{"compound": "Cu3Co", "space_group": "No. 166", "method": "DFT-PBEsol", "lowest zone-centre optic mode frequency (negative when imaginary) [cm^-1]": 88.84}
{"compound": "FeCoNi", "space_group": "I4mm", "method": "SevenNet-0 (machine-learned potential)", "remark": "doubtful: it relaxed to a cell whose proportions differ from the given one's by over 8%", "lowest zone-centre optic mode frequency (negative when imaginary) [cm^-1]": 128.5}
{"compound": "CdGeN2", "space_group": "P3m1", "method": "PET-OMAD-S (machine-learned potential)", "lowest zone-centre optic mode frequency (negative when imaginary) [cm^-1]": 84.08}
{"compound": "ZrSeS2", "space_group": "No. 6", "method": "PET-OMAD-S+D3(BJ) (machine-learned potential)", "lowest zone-centre optic mode frequency (negative when imaginary) [cm^-1]": 63.87}
{"compound": "ordered MgS0.8Te0.2", "space_group": "No. 166", "method": "MACE-MPA-0 (machine-learned potential)", "lowest zone-centre optic mode frequency (negative when imaginary) [cm^-1]": 60.41}
{"compound": "Ti3CN2", "space_group": "No. 71", "method": "MACE-MPA-0 (machine-learned potential)", "lowest zone-centre optic mode frequency (negative when imaginary) [cm^-1]": 196.8}
{"compound": "Ta2NbC3", "space_group": "C2/m", "method": "PET-OMAD-S (machine-learned potential)", "lowest zone-centre optic mode frequency (negative when imaginary) [cm^-1]": 80.25}
{"compound": "CuAgBr2", "space_group": "No. 160", "method": "DFT-PBE", "lowest zone-centre optic mode frequency (negative when imaginary) [cm^-1]": 24.09}
{"compound": "GaZnNi2", "space_group": "No. 123", "method": "SevenNet-0 (machine-learned potential)", "remark": "doubtful: it relaxed to a cell whose proportions differ from the given one's by over 8%", "lowest zone-centre optic mode frequency (negative when imaginary) [cm^-1]": 117.3}
{"compound": "Al3PAs2", "space_group": "No. 156", "method": "DFT (r2SCAN)", "lowest zone-centre optic mode frequency (negative when imaginary) [cm^-1]": 73.01}
{"compound": "In3Ag2Au3Pd4", "space_group": "No. 44", "method": "MACE-MPA-0 (machine-learned potential)", "lowest zone-centre optic mode frequency (negative when imaginary) [cm^-1]": 53.53}
{"compound": "TaVH", "space_group": "Cm", "method": "PET-OMat-S (machine-learned potential)", "lowest zone-centre optic mode frequency (negative when imaginary) [cm^-1]": 172.2}